Computed values

- β-Si3N4 [P63/m], Si on N's site next to a vacancy of N, on the N site with 3 Si neighbours at a mean 1.73 Å and the N site with 3 Si neighbours at a mean 1.74 Å, net spin 1 μB at charge +3 and 0 μB at charge +2: HISS + one-dimensional multiphonon theory with HSE06 coupling (remark: the pair isn't bound at some charges; the repulsion is overstated; such values missed their lab check badly, and real capture can be far faster) hole capture cross section by direct multiphonon emission at 300 K for the defect in charge state +2 3.2e-22 cm²
- 4H-SiC [P63mc], vacancy of C next to a vacancy of C, on the hexagonal site of C and the quasi-cubic site of C, net spin 1 μB at charge +3 and 0 μB at charge +2: HSE06 + one-dimensional multiphonon theory (remark: the pair isn't bound at some charges; one vibration describes it poorly; the repulsion is overstated; such values missed their lab check badly, and real capture can be far faster) hole capture cross section by direct multiphonon emission at 300 K for the defect in charge state +2 5.1e-21 cm², hole capture cross section by direct multiphonon emission at 150 K for the defect in charge state +2 1.6e-22 cm², hole capture cross section by direct multiphonon emission at 450 K for the defect in charge state +2 2.7e-20 cm², direct multiphonon rate coefficient for hole capture at T = 300 K into the defect with initial charge q = +2 4.7e-14 cm³/s, local Arrhenius activation energy of the cross-section for capturing a hole at charge +2, near 300 K 0.12 eV
- MgO [Fm-3m], substitutional sulfur impurity at the oxygen site, net spin 0 μB at charge +2 and 1 μB at charge +1: HISS + one-dimensional multiphonon theory with HSE06 coupling (remark: a lower electronic state was found; one vibration describes it poorly; such values missed their lab check badly, and real capture can be far faster) hole capture cross section by direct multiphonon emission at 300 K for the defect in charge state +1 1.8e-23 cm²
- bixbyite In2O3 [Ia-3], oxygen divacancy, net spin 1 μB at charge +3 and 0 μB at charge +2, in a metastable form at charge +3: r2SCAN + one-dimensional multiphonon theory with HSE06 coupling (remark: one charge is never the lowest (negative U); the pair isn't bound at some charges; from an extrapolated curve; such values missed their lab check badly, and real capture can be far faster) σn (direct multiphonon, 300 K, q = +3) 6.7e-14 cm²
- InGaZnO4 [P2/m], substitutional gold impurity at the gallium site, with its cations ordered, net spin 0 μB at charge 0 and 1 μB at charge -1: r2SCAN + one-dimensional multiphonon theory with HSE06 coupling (remark: such values missed their lab check badly, and real capture can be far faster) σn (direct multiphonon, 300 K, q = 0) 1.4e-18 cm²
- monoclinic HfO2, pair made of interstitial hydrogen and a substitutional strontium impurity at the hafnium site, net spin 1 μB at charge +2 and 0 μB at charge +1, in a metastable form at charge +1: HISS + one-dimensional multiphonon theory with HSE06 coupling (remark: the host also self-traps holes; from an extrapolated curve; such values missed their lab check badly, and real capture can be far faster) hole capture cross section by direct multiphonon emission at 300 K for the defect in charge state +1 4.1e-17 cm²
- alpha-GaN, substitutional silicon impurity at the nitrogen site, net spin 1 μB at charge +4 and 0 μB at charge +3, in a metastable form at charge +4: HISS + one-dimensional multiphonon theory with HSE06 coupling (remark: it has rearranged away from the named sites; one charge is never the lowest (negative U); the same atoms are lower as another defect; an unsure charge correction; the repulsion is overstated; such values missed their lab check badly, and real capture can be far faster) hole capture cross section by direct multiphonon emission at 300 K for the defect in charge state +3 2.8e-21 cm²
- α-Al2O3, aluminum monovacancy, net spin 3 μB at charge +2 and 2 μB at charge +1: r2SCAN + one-dimensional multiphonon theory with HSE06 coupling (remark: the same atoms are lower as another defect; the spin is unsure; such values missed their lab check badly, and real capture can be far faster) hole capture cross section by direct multiphonon emission at 300 K for the defect in charge state +1 4.9e-20 cm²
- alpha-quartz SiO2 [P3221], Al on Si's site, net spin 1 μB at charge 0 and 0 μB at charge -1: HSE06 + one-dimensional multiphonon theory (remark: near or past the s-wave limit, so it only shows fast capture; depends on where the coupling is taken; such values missed their lab check badly, and real capture can be far faster) hole capture cross section by direct multiphonon emission at 300 K for the defect in charge state -1 2.7e-13 cm², hole capture cross section by direct multiphonon emission at 150 K for the defect in charge state -1 5e-13 cm², hole capture cross section by direct multiphonon emission at 450 K for the defect in charge state -1 2.1e-13 cm², direct multiphonon rate coefficient for hole capture at T = 300 K into the defect with initial charge q = -1 1.5e-06 cm³/s, local Arrhenius activation energy of the cross-section for capturing a hole at charge -1, near 300 K -0.02 eV
- monoclinic Ga2O3, interstitial carbon, net spin 0 μB at charge +4 and 1 μB at charge +3: HISS + one-dimensional multiphonon theory with HSE06 coupling (remark: one charge is never the lowest (negative U); from an extrapolated curve; near or past the s-wave limit, so it only shows fast capture; such values missed their lab check badly, and real capture can be far faster) σn (direct multiphonon, 300 K, q = +4) 5.2e-12 cm²
- Si-I, interstitial technetium, net spin 1 μB at charge 0 and 2 μB at charge -1: HSE06 + one-dimensional multiphonon theory (remark: other routes probably dominate; such values missed their lab check badly, and real capture can be far faster) σn (direct multiphonon, 300 K, q = 0) 9e-18 cm², σn (direct multiphonon, 150 K, q = 0) 3.9e-18 cm², σn (direct multiphonon, 450 K, q = 0) 1.9e-17 cm², electron capture coefficient Cn at 300 K by direct multiphonon capture, initial charge state 0 1.9e-10 cm³/s, activation energy of the electron capture cross-section near 300 K, charge state 0 0.04 eV
- 2H-AlN, aluminum monovacancy, net spin 2 μB at charge -1 and 1 μB at charge -2: DD-r2SCAN + one-dimensional multiphonon theory with HSE06 coupling (remark: from an extrapolated curve; other routes probably dominate; such values missed their lab check badly, and real capture can be far faster) hole capture cross section by direct multiphonon emission at 300 K for the defect in charge state -2 6.8e-24 cm²
- C [Fd-3m], Mo on C's site, net spin 0 μB at charge +2 and 1 μB at charge +1: DD-r2SCAN + one-dimensional multiphonon theory with HSE06 coupling (remark: such values missed their lab check badly, and real capture can be far faster) hole capture cross section by direct multiphonon emission at 300 K for the defect in charge state +1 1.2e-23 cm²
- B4 ZnO, oxygen divacancy, net spin 0 μB at charge +2 and 1 μB at charge +1: DD-r2SCAN + one-dimensional multiphonon theory with HSE06 coupling (remark: one charge is never the lowest (negative U); from an extrapolated curve; near or past the s-wave limit, so it only shows fast capture; such values missed their lab check badly, and real capture can be far faster) σn (direct multiphonon, 300 K, q = +2) 2.5e-12 cm²